Crystal  Space group  Functional  Elastic constant C44 [GPa]  Poisson's ratio (Hill average)  Longitudinal speed of sound in a polycrystal [km/s]  Transverse speed of sound in a polycrystal [km/s]  Elastic Debye temperature [K]
FeRuNaP2  I-4m2, tetragonal  PET-OMat-S (machine-learned potential)  57.09  0.201  5.579  3.414  456.3
Cd3Hg3SSe5  P3m1, trigonal  DFT (PBEsol)  12.16  0.375  3.262  1.459  161.2